Calculations on Ba2CdTe4 [Pc] with r2SCAN+rVV10 yield a rigidity modulus of 18 GPa and a modulus of elasticity in tension of 45 GPa. Calculations on Al<sub>2</sub>Mn<sub>5</sub>Si<sub>10</sub>V [P2] with r2SCAN yield a rigidity modulus of 130 GPa and a modulus of elasticity in tension of 307 GPa. With r2SCAN, we obtain for B<sub>4</sub>TiW<sub>3</sub> [Pmm2] a rigidity modulus of 225 GPa and a modulus of elasticity in tension of 549 GPa. With r2SCAN, we obtain for Ca<sub>2</sub>Li<sub>6</sub>S<sub>6</sub>Sn [R-3] a rigidity modulus of 34 GPa and a modulus of elasticity in tension of 83 GPa. With r2SCAN+rVV10, we obtain for AgI<sub>2</sub>Na [P4/mmm] a rigidity modulus of 12 GPa and a modulus of elasticity in tension of 33 GPa. Calculations on cadmium tetraiodomercurate (HgCdI<sub>4</sub>) [P-4m2] with r2SCAN yield a rigidity modulus of 4 GPa and a modulus of elasticity in tension of 11 GPa. Calculations on O<sub>6</sub>SnTiTl<sub>4</sub> [P2<sub>1</sub>/c] with r2SCAN+U yield a rigidity modulus of 19 GPa and a modulus of elasticity in tension of 47 GPa. Calculations on BiI<sub>3</sub>MgSe [P3m1] with r2SCAN+rVV10 yield a rigidity modulus of 11 GPa and a modulus of elasticity in tension of 28 GPa. Calculations on Pd5CuHg3 [Cmmm] with r2SCAN yield a rigidity modulus of 35 GPa and a modulus of elasticity in tension of 97 GPa. With PBEsol, we obtain for N<sub>2</sub>ScZr [P4/mmm] a rigidity modulus of 174 GPa and a modulus of elasticity in tension of 421 GPa. With r2SCAN+U, we obtain for CuLi<sub>2</sub>O<sub>4</sub>P [Pmn2<sub>1</sub>] a rigidity modulus of 42 GPa and a modulus of elasticity in tension of 108 GPa. Calculations on C<sub>2</sub>Ca<sub>3</sub>LaN<sub>6</sub>Ta<sub>4</sub> [R-3m] with r2SCAN yield a rigidity modulus of 149 GPa and a modulus of elasticity in tension of 362 GPa.